Computed values

mBJ predicts that KCO2H (Cmcm, no. 63) (+2% equibiaxial strain in (100)) has a median energy of the optical transitions of 16.75 eV.
PET-OMAD-S+D3(BJ) (machine-learned potential) gives the yttrium scandium aluminum nitride YScAlN3 (Imm2, no. 44) a formation energy of -1.7 eV/atom.
HSE12s gives Zr2Hf2Se7Te (Cm, no. 8) (uniaxial strain ε = +1% along [001]) a calculated band gap of 0.4 eV.
DFT-LDA predicts that the scandium silicide ScSi2 (Cmcm, no. 63) has a formation energy of -0.6 eV/atom.
PET-OMat-S (machine-learned potential) gives the titanium nickel germanide TiNi6Ge (P4/mmm, no. 123) a lowest optical phonon at the zone centre (negative if imaginary) of 142.6 cm⁻¹.
r²SCAN gives ZnCu2SiS4 (Pmn21, no. 31) (uniaxial strain ε = +1.5% along [001]) an onset of strong absorption (10 per μm) of 3.168 eV, a reflectance at 589 nm of 23.59 %, a refractive index at 589 nm of 2.888, an extinction coefficient at 589 nm of 0.050, a refractive index at 193 nm of 2.581 and an extinction coefficient at 193 nm of 1.591.
PET-OMat-S (machine-learned potential) predicts that Fe2Pb3O4Cl2 (I4/mmm, no. 139) has a shear modulus (Hill average) of 27.44 GPa, a Young's modulus (Hill average) of 69.65 GPa, an elastic constant C11 of 118.8 GPa, an elastic constant C12 of 73.07 GPa, an elastic constant C13 of 22.38 GPa and an elastic constant C33 of 49.94 GPa.
HSE gives RbMg4Bi3 (P4/mmm) a calculated smallest direct gap of 1.073 eV and a hole mass (harmonic mean over directions) of 0.445 m_e.
r²SCAN predicts that the magnesium tin sulfide Mg2SnS4 (Fd-3m, no. 227) has a density of 3.316 g/cm³, a mean distance to the nearest neighbour of 2.465 Å, a lattice constant a of 10.58 Å and a mean distance from the S site to its 4 nearest neighbours of 2.534 Å. Experimentally, Mg2SnS4 (orthorhombic, Pnma) has a density of 3.237 g/cm³ (single crystal, calculated from X-ray cell).
B1WC predicts that the lead magnesium zinc selenide Pb2MgZnSe4 (Pm, no. 6) has a calculated band gap of 2.2 eV.
GGA-PBEsol gives CdAg2SiS2Se2 (C2, no. 5) (uniaxial strain ε = +1.6% along [010]) a hole mass (harmonic mean over directions) of 1.025 m_e, an energy relative to the unstrained cell of 0.523 meV/atom and a uniaxial stress, positive in tension of 0.481 GPa.
r²SCAN gives Cu6S5Se (R3m, no. 160) a formation energy of -0.3 eV/atom.
HSE gives Ni5InAs (P4/mmm) (remark: doubtful: it includes the strain energy of another functional's geometry) a formation energy of -0.2 eV/atom.
r²SCAN gives intermetallic Rh2Al3In3 (Pmc21, no. 26) (under an applied pressure of 4 GPa) a density of states within about 0.4 eV of the Fermi level of 0.330 states/eV per atom.
PBEsol+D3(BJ) predicts that C6H9N3S2 (P21, no. 4) (under an applied pressure of 1 GPa) has a calculated band gap of 1.8 eV.
r2SCAN+rVV10 gives the barium gold silicide BaAu2Si (R3m, no. 160) a density of states within about 0.2 eV of the Fermi level of 0.489 states/eV per atom and a mean Fermi velocity of 5.661 10⁵ m/s.
AK13 gives intermetallic CsKInBi (R3m, no. 160) (under an applied pressure of 1.5 GPa) a calculated band gap of 1.1 eV.
SevenNet-0+D3(BJ) (machine-learned potential) predicts that the copper uranium oxide Cu4UO5 (I4/m, no. 87) (remark: without LO-TO splitting) has a highest zone-center phonon frequency of 641 cm-1.
GGA-PBEsol predicts that the barium lead tantalum oxide BaPbTa2O6 (P4/mmm, no. 123) has a volume of 13 Å³/atom.
r²SCAN predicts that BaMo2O4 (I41/amd) has a volume of 14 Å³/atom.
vdW-DF3-opt2 gives C5H4N2Se2 (P21/m, no. 11) ((010) biaxial strain, ε∥ = +2%, ε⊥ = 0) a calculated band gap of 0.0 eV.
GGA-PBEsol predicts that the iron cobalt gallium germanide Fe8Co4GaGe3 (P-43m, no. 215) has a net magnetic moment of 1.2 μB/atom.
HSE06+BSE gives scheelite-type CaMoO4 (I41/a) (at 6 GPa) a binding energy of the lowest direct exciton of 1.260 eV, an energy of the lowest bright exciton of 4.016 eV and a refractive index at 589 nm with excitons of 2.121. When CaMoO4 (I41/a) at ambient pressure is measured, the refractive index is 1.97.
PET-MAD-S 1.6 (machine-learned potential) gives the strontium iridium phosphide SrIr2P2 (I4/mmm, no. 139) (uniaxial strain ε = +1.5% along [110]) an energy relative to the unstrained cell of 2.862 meV/atom and a uniaxial stress, positive in tension of 3.079 GPa.
SCAN gives intermetallic MnPt6In (P4/mmm, no. 123) a volume of 15 Å³/atom.
DFT-LDA gives SnGeSe2 (Pm, no. 6) (uniaxial strain ε = +1.5% along [010]) a mean electron effective mass of 0.28 m_e.
MACE-MPA-0 (machine-learned potential) gives the rubidium cesium arsenide RbCs5As2 (P3m1, no. 156) an elastic constant C44 of 3.18 GPa, a Poisson's ratio (Hill average) of 0.373, a longitudinal speed of sound in a polycrystal of 1.843 km/s, a transverse speed of sound in a polycrystal of 0.828 km/s and an elastic Debye temperature of 76.17 K.
GGA-PBEsol gives Sn3CoNi12 (P4/mmm) a lattice constant a of 3.642 Å, a lattice constant c of 14.41 Å, a density of 9.728 g/cm³ and a mean distance to the nearest neighbour of 2.520 Å.
r²SCAN gives intermetallic Sc2Ru3Co (R-3m, no. 166) ([0001] axis strained by +2%, remaining dimensions unchanged) a net magnetic moment of 0.1 μB/atom.
PBEsol+DMFT gives intermetallic TiTa2NiAl8 (Fmmm, no. 69) (Fmmm ordered phase, 100% dissimilar pairs) a largest lasting moment of a d shell in the paramagnet of 0.119 μB, a largest instantaneous moment of a d shell of 1.638 μB and a mass enhancement of the quasiparticles of 1.071.
r2SCAN+D3(BJ) gives Sn2TaSe4Te2 (P3m1, no. 156) a calculated band gap of 0.0 eV.
TM predicts that scheelite-type VYO4 (uniaxial strain ε = -4.5% along [001]) (remark: doubtful) has a mean electron effective mass of 3.28 m_e.